Simulation summary

AgAlZn2 in Pmm2, #25 by r²SCAN → mean atoms-in-molecules (AIM) basin volume for Ag 18.4 Å3, mean atoms-in-molecules (AIM) basin volume for Zn 15.0 Å3, mean atoms-in-molecules (AIM) basin volume for Al 13.0 Å3